Computed values

At the MACE-MPA-0 (machine-learned potential) level, CsBiS2 (cesium bismuth sulfide) in R-3m (remark: without LO-TO splitting) shows a maximum zone-center phonon frequency (no LO-TO splitting) of 232 cm⁻¹.

At the r2SCAN level, Ba2Sr2AsSbI2 in P2/m (remark: without LO-TO splitting) shows a maximum zone-center phonon frequency (no LO-TO splitting) of 142 cm⁻¹.